Calculations on Na4SiCN4 (C2/m) with GGA-PBEsol yield a mean distance from C to its 2 nearest neighbours of 1.246 Å and a mean distance from Si to its 2 nearest neighbours of 1.606 Å.